{"compound": "reaction Ru(Me-amd)* + O* → Ru(CH3NC(CH3)NCH2)* + OH* on Ru(10-11)", "system": "Me-amd: N,N'-dimethylacetamidinate", "method": "harmonic transition-state theory on rev-vdW-DF2", "remark": "this method missed its lab check on barriers", "log10(kf/s⁻¹) at 200 °C, per site at unit coverages": -1.9, "log10(kf/s⁻¹) at 300 °C, per site at unit coverages": 0.6, "log10(kf/s⁻¹) at 400 °C, per site at unit coverages": 2.4, "log10 of the reverse rate constant in s⁻¹ at 300 °C, per site at unit coverages": 1.8}